{"compound": "Cd2Zn2SeTe3", "space_group": "C2", "system": "Sb substituting for Te (site 1 of 2), 1 in 12", "method": "r²SCAN", "length of lattice vector a [Å]": 13.83, "b [Å]": 6.225, "c lattice constant [Å]": 6.220, "mean dopant-site bond length (CN = 4) [Å]": 2.688, "ΔV_atom/V_atom [%]": -0.167}
{"compound": "Cu2 O5 Ru1", "space_group": "C2/m", "method": "r²SCAN", "length of lattice vector a [Å]": 9.478, "b [Å]": 6.419, "c lattice constant [Å]": 8.398}
{"compound": "delafossite copper gallium oxide", "system": "P_Ga defect, P doping level: 25%", "method": "r²SCAN", "length of lattice vector a [Å]": 3.037, "c lattice constant [Å]": 17.41, "mean dopant-site bond length (CN = 6) [Å]": 2.148, "ΔV_atom/V_atom [%]": 6.795}
{"compound": "Ag1 Ge1 Ni1 Sr1", "space_group": "P4/nmm", "method": "PBEsol", "length of lattice vector a [Å]": 3.951, "c lattice constant [Å]": 10.84, "theoretical density [g/cc]": 6.416, "mean nearest-neighbour (NN) spacing [Å]": 2.656, "min. internuclear distance [Å]": 2.327}